Calculated properties

When the reaction O-H* + Ta(NMe2)5 → O-Ta(NMe2)4* + HNMe2 (Ta(NMe2)5 = pentakis(dimethylamido)tantalum) at a full inhibitor layer of (dimethylamino)trimethylsilane (bound by SiMe3(NMe2) + H* → SiC3H9* + C2H7N; 2.8 per nm²) on amorphous SiO2 with 4.1 OH/nm² (1.45 nm² cell) is calculated with optB88-vdW//r²SCAN+rVV10 (remark: not checked against measurements; a higher saddle may lie on the way; one patch of a glass that a learned potential made; the slab has a lower form), the transition-state energy (relative to the separated reactants) is 2.22 eV, the activation barrier (from the adsorbed state) is 3.16 eV and the shift of the transition-state energy by the inhibitor (inhibited less uninhibited surface, each at its best site) is 3.68 eV.